Calculated properties

Fm-3m Pt(100) on 6H SiC(10-10) / r²SCAN+rVV10 (remark: this method failed a lab check: work of separation) / work of separation: 4.40 J m-2
InGaP₂(100) [zincblende (110)]/GaP(110) interface / r²SCAN+rVV10 with HSE06 band edges / valence band offset E_v(InGaP₂) − E_v(GaP): 0.207 eV / conduction band offset E_c(InGaP₂) − E_c(GaP): -0.225 eV
Ag(001)/TiO₂(100) (rutile structure) / r²SCAN+rVV10 / vertical distance across the interface: 2.21 Å
Ta₄AlC₃(0001)/Bi₂OS₂(001) interface / r²SCAN+rVV10 (remark: this method failed a lab check: work of separation) / work of separation: 3.01 J m-2
Ti2Ni3Zn [P-3m1] / r²SCAN / D_calc: 7.35 g/cc / energy above the convex hull of competing phases: 28 meV per atom / cohesive energy E_c: 4.52 eV/atom / density of states at the Fermi level: 0.76 per eV per atom
ThN(111)/6H SiC(0001)B interface / r²SCAN+rVV10 / shortest interatomic distance across the interface: 2.48 Å / interfacial dipole energy: -1.51 eV
ferroelectric orthorhombic ZrO₂(110)/InP(110) interface / r²SCAN+rVV10 / work of separation: 0.791 J m-2 / shortest interatomic distance across the interface: 2.10 Å / interfacial dipole energy: -1.50 eV
Sr₂Cu₃O₅ [Cmmm] / r²SCAN+rVV10 / D_calc: 5.71 g/cc / energy above the convex hull of competing phases: 6 meV per atom / cohesive energy E_c: 4.80 eV/atom
P21/c ZnAs2(100) on Amm2 BaTiO3(100) / r²SCAN+rVV10 / work of separation: 0.615 J m-2 / shortest interatomic distance across the interface: 2.01 Å / interfacial dipole energy: 0.240 eV
monoclinic MoO₂(10-1)/AlGaAs₂(100) [zincblende (110)] interface / r²SCAN+rVV10 (remark: this method failed a lab check: work of separation) / work of separation: 1.03 J m-2
P6/mmm NdGa2(0001) on Pbcn Mo2C(101) / r²SCAN+rVV10 / work of separation: 3.56 J m-2 / shortest interatomic distance across the interface: 2.33 Å / contact potential difference V_CPD: 0.732 eV
Fm-3m Pt(100) on Cmc21 Bi2GeO5(100), fit 2 / r²SCAN+rVV10 (remark: this method failed a lab check: work of separation) / work of separation: 1.60 J m-2
WTeSe/SnS heterobilayer / r²SCAN+rVV10 with HSE06 band edges (remark: this method failed a lab check: barrier for holes) / valence band offset E_v(SnS) − E_v(WTeSe): 0.257 eV
Pt(111) on Sr-ended SrHfO3(101) (orthorhombic perovskite structure) / r²SCAN+rVV10 with HSE06 band edges / electron injection barrier: 3.11 eV
BN on PtO2 / r²SCAN+rVV10 with HSE06 band edges / conduction band offset E_c(BN) − E_c(PtO₂): 3.76 eV
AlGaN (37.5% Al)/InAlN (12.5% In) heterojunction (substrate: AlN(0001)) / HSE06 + spin-orbit coupling (remark: this method failed a lab check: barrier for holes) / valence band offset E_v(Al₀.₃₇₅Ga₀.₆₂₅N) − E_v(In₀.₁₂₅Al₀.₈₇₅N): 0.188 eV